{"formula": "In2AuBaGe", "sg": "I4mm", "case": "neutral In_Au, simulation box of 25 atoms", "xc": "rev-vdW-DF2", "density of states within about 0.4 eV of the Fermi energy [states/eV per atom]": 0.333}
{"formula": "Al3GaP3Sb", "sg": "P3m1", "case": "neutral V_Ga, simulation box of 32 atoms", "xc": "PBEsol+SOC", "remark": "doubtful: the moment doesn't fit the electron count, so bands are partly filled on this k-mesh", "net μ_spin per cell [Bohr magnetons]": 0.859, "largest local spin magnetic moment μ_spin [Bohr magnetons]": 0.205, "largest orbital moment magnitude on any atom [Bohr magnetons]": 0.004}
{"formula": "Ti3ZnCN", "sg": "P-3m1", "case": "B substituting for C, 1 in 8", "xc": "PBEsol", "density of states within about 0.4 eV of the Fermi energy [states/eV per atom]": 0.489}
{"formula": "PdBaS2", "sg": "Cmcm", "xc": "ωB97X", "calculated energy band gap [eV]": 5.71}
{"formula": "SnCr4Se8", "sg": "F-43m", "xc": "LDA", "density of states within about 0.4 eV of the Fermi energy [states/eV per atom]": 0.368, "spin polarisation in the vicinity of the Fermi level [%]": 57.75, "largest local spin magnetic moment μ_spin [Bohr magnetons]": 2.818}
{"formula": "CaScSe2", "sg": "R-3m", "case": "(11-20) surface, 5.9 Å film", "xc": "PBEsol", "E_vac − E_F [eV]": 2.84}
{"formula": "Ga5IrZr", "sg": "P4/mmm", "case": "neutral V_Ir, vs. pure elements, 28 atoms/cell", "xc": "r2SCAN+SOC", "defect formation energy [eV]": 1.98}
{"formula": "Ga3InTe2S2", "sg": "Pm", "xc": "PET-OMAD-S+D3(BJ) (machine-learned potential)", "heat of formation [eV/atom]": -0.37}